r2SCAN with half a core hole gives an O atom (neighbours Ga at 1.89 Å (which has 4 O), In at 2.03 Å (4 O), Zn at 2.09 Å (4 O); 2.01 Å from the defect) at an O vacancy (charge 0; the missing O was bonded to 1 In, 2 Ga and 1 Zn; nearest metals Zn at 1.7 Å, Ga at 1.8 Å, Ga at 1.9 Å, In at 2.5 Å and Zn at 3.7 Å) in reduced-density amorphous InGaZnO4 (ρ = 5.24 g cm⁻³) (remark: such values missed their lab check; a learned potential made the glass) a shift in the O K-edge absorption threshold with respect to the same atom without the defect of 0.08 eV and a shift of the intensity-weighted mean energy of the O K-edge absorption vs. the same atom with the defect absent of -0.35 eV.